Calculated properties

Calculations on LaSc₃S₆ (space group Imm2) with r2SCAN yield a conduction-band effective mass of 0.70 m₀.

With rev-vdW-DF2, we obtain for W₂MoSe₃STe₂ (space group P1) (P1 configuration, 46% heteroatomic pairs) a cell volume per atom of 21.9 Å3/atom.